DFT results

Compound & Case & Theory & Remark & Result \\
\hline
clean TiN(100) & reaction BuCCH → C6H9* + H* (by C-H scission, with the H going to the surface's N; BuCCH = 1-hexyne), A = 1.16 nm² per cell & rev-vdW-DF2//r2SCAN+rVV10 & not checked against measurements & reaction energy (from the separated reactants to the adsorbed products) -0.06 eV \\
surface step Si2H6* + F* ⟶ SiH3SiH2* + HF* on Mo3Si(110) terminated by Si & - & RPBE//rev-vdW-DF2 & not checked against measurements; an adsorbate has partly split & reaction energy (each species adsorbed separately) 0.62 eV \\
reaction Ir(hfac)* + O* → Ir(CF3C(O)CC(CF3)O)* + OH* on Ir(211) & hfac: hexafluoroacetylacetonate & optB88-vdW//rev-vdW-DF2 & this method puts whole depositions too far uphill & reaction energy (each species adsorbed separately) 0.05 eV \\
amorphous SiO2 surface with an OH density of 4.1 nm⁻² & reaction O-H* + O-Ru(EtCp)* → (O)2Ru* + EtCpH (later ligand exchange; following O-H* + Ru(EtCp)(dmpd) → O-Ru(EtCp)* + Hdmpd; the grafted Ru is bonded to one O and one OH of the surface; dmpd = 2,4-dimethylpentadienyl), A = 1.45 nm² per surface cell & r2SCAN+rVV10 & not checked against measurements; one patch of a glass that a learned potential made & reaction energy (to the separated products, at the best site found) 3.94 eV \\